First-principles data

Zr5Sb3Se (P6_3/mcm), neutral missing zirconium atom (VZr) (5-fold site), 36-atom cell, from the pure elements by OFR2 (remark: doubtful: it includes the strain energy of another functional's geometry) -> defect formation energy 1.1 eV
RbSnBi (P63mc), neutral Sn vacancy, 24-atom cell, from the pure elements by GGA-PBEsol (remark: doubtful) -> defect formation energy 1.3 eV
Zr3TaSe8, neutral missing selenium atom (VSe) (site 1 of 4) in a sheet, 36-atom cell, from the pure elements by HSE (remark: doubtful: it includes the strain energy of another functional's geometry) -> defect formation energy 2.5 eV
ScNi2Au (P4/mmm), neutral missing gold atom (VAu), 32-atom cell, from the pure elements by r²SCAN (remark: doubtful) -> defect formation energy 2.1 eV
ScAgP2O7 (C2), neutral missing phosphorus atom (VP), 33-atom cell, from the pure elements by HSE (remark: doubtful: it includes the strain energy of another functional's geometry) -> defect formation energy 12.9 eV
Ti2CrIr (P4/mmm), neutral Ti-on-Ir antisite, 32-atom cell, from the pure elements by r²SCAN -> defect formation energy 2.7 eV
Ga3BN3P (P3m1), neutral antisite boron on the phosphorus sublattice (BP), 32-atom cell, from the pure elements by GGA-PBEsol (remark: doubtful) -> defect formation energy 3.0 eV
Pb2CdSSe2 (Imm2), neutral missing lead atom (VPb) (site 1 of 2), 30-atom cell, from the pure elements by HSE (remark: doubtful: it includes the strain energy of another functional's geometry) -> defect formation energy 2.4 eV
Pd6CuZn2 (Fmmm), neutral Zn vacancy, 27-atom cell, from the pure elements by GGA-PBEsol -> defect formation energy 2.7 eV
OsO2Cl2, neutral antisite osmium on the chlorine sublattice (OsCl) in a sheet, 20-atom cell, from the pure elements by r²SCAN (remark: doubtful) -> defect formation energy 4.1 eV
MgScAu4Zn2 (R-3m), neutral antisite gold on the magnesium sublattice (AuMg), 32-atom cell, from the pure elements by GGA-PBEsol -> defect formation energy 1.4 eV
Y5NiPb3 (P6_3/mcm), neutral antisite yttrium on the lead sublattice (YPb), 36-atom cell, from the pure elements by optB88-vdW (remark: doubtful: it includes the strain energy of another functional's geometry) -> defect formation energy 2.3 eV
MgPtPdGe (F-43m), neutral Ge vacancy, 32-atom cell, from the pure elements by r²SCAN (remark: doubtful) -> defect formation energy 1.0 eV
MnAs2F12, neutral missing fluorine atom (VF) (site 5 of 6) in a sheet, 45-atom cell, from the pure elements by HSE (remark: doubtful: it includes the strain energy of another functional's geometry) -> defect formation energy 4.3 eV
PdAu3In3Sn3 (P3m1), neutral antisite palladium on the tin sublattice (PdSn) (6-fold site), 30-atom cell, from the pure elements by GGA-PBEsol -> defect formation energy 0.7 eV
AgCu2SbS4 (I-42m), neutral missing silver atom (VAg), 32-atom cell, from the pure elements by GGA-PBEsol -> defect formation energy 0.5 eV
Ga4Al4P7As (P1), neutral missing gallium atom (VGa) (site 3 of 4), 32-atom cell, from the pure elements by N12 (remark: doubtful: it includes the strain energy of another functional's geometry) -> defect formation energy 4.7 eV
SnPt3S3Se5 (Pm), neutral Sn-on-Pt antisite (next to 3 S and 3 Se), 24-atom cell, from the pure elements by HSE06+D3(BJ) (remark: doubtful: it includes the strain energy of another functional's geometry) -> defect formation energy -0.3 eV
In5Ga3P8 (Cm), neutral missing indium atom (VIn) (site 3 of 5), 32-atom cell, from the pure elements by MACE-MPA-0 (machine-learned potential) -> defect formation energy 2.7 eV
NaIrS2 (P-3m1), neutral missing sodium atom (VNa), 36-atom cell, from the pure elements by r²SCAN+D3(BJ)+SOC -> defect formation energy 2.3 eV
K2NbCl6 (P4/mnc), neutral missing chlorine atom (VCl) (1-fold site), 36-atom cell, from the pure elements by SevenNet-l3i5 (machine-learned potential) -> defect formation energy 2.2 eV
GaAlSb2 (C222), neutral missing antimony atom (VSb) (site 2 of 2), 24-atom cell, from the pure elements by PET-OMat-S (machine-learned potential) -> defect formation energy 2.8 eV
Mg2Zn5STe6 (R3m), neutral missing tellurium atom (VTe) (site 2 of 6), 42-atom cell, from the pure elements by GGA-PBEsol -> defect formation energy 2.6 eV
SrPd4Si2 (P4_2/mnm), neutral boron interstitial defect (B_i), 28-atom cell, from the pure elements by HSE (remark: doubtful: it includes the strain energy of another functional's geometry) -> defect formation energy 1.1 eV
BSe, neutral B-on-Se antisite in a sheet, 36-atom cell, B-rich by PET-OMat-S+D3(BJ) (machine-learned potential) -> defect formation energy 2.0 eV
Mg3Cd2HgTe6 (Cm), neutral missing tellurium atom (VTe) (site 6 of 6), 36-atom cell, from the pure elements by LDA (remark: doubtful: it includes the strain energy of another functional's geometry) -> defect formation energy 3.4 eV
La2PtSi2 (C2/m), neutral Si vacancy (9-fold site), 30-atom cell, from the pure elements by HSE (remark: doubtful: it includes the strain energy of another functional's geometry) -> defect formation energy 2.4 eV
LaPdGa5 (P4/mmm), neutral Pd vacancy, 28-atom cell, from the pure elements by HSE (remark: doubtful: it includes the strain energy of another functional's geometry) -> defect formation energy 2.9 eV
Ta2Ir2AlSb (Fdd2), neutral interstitial antimony (Sb_i), 24-atom cell, from the pure elements by HSE (remark: doubtful: it includes the strain energy of another functional's geometry) -> defect formation energy 3.6 eV
Ag6TeO8 (R-3), neutral hydrogen interstitial defect (H_i), 30-atom cell, from the pure elements by HSE (remark: doubtful: it includes the strain energy of another functional's geometry) -> defect formation energy -0.9 eV
Sr2CaPd3Sb4 (P-4m2), neutral Sb vacancy (site 1 of 3), 30-atom cell, from the pure elements by GGA-PBEsol -> defect formation energy 1.3 eV
Ba4SbSe2Br (I4/mmm), neutral missing bromine atom (VBr), 32-atom cell, from the pure elements by r²SCAN (remark: doubtful: it includes the strain energy of another functional's geometry) -> defect formation energy 4.5 eV